Simulation summary

Formula; Method; Remark; Result
oxidative addition Rh(CH2CHCH2)(CO)2(g) + PH3(g) → RhH(CH2CHCH2)(PH2)(CO)2(g); r2SCAN-D4//ωB97X-D3(BJ); "the same calculation in ωB97M-V missed its lab check on activation energies; part of the path wasn't followed, so the barrier may be higher"; transition-state enthalpy at 298 K (relative to the separated reactants, singlet path) 29.2 kJ/mol
gas-phase protolysis MoCp2Cl2 + N2H4 → Mo(NH2NH)CpCl2 + CpH; PBE0-D3(BJ)//ωB97X-D3(BJ); "the same calculation in ωB97M-V missed its lab check on activation energies; a far lower saddle may exist"; transition-state enthalpy at 298 K (relative to the separated reactants, triplet path, step 1 of 2) 72.9 kJ/mol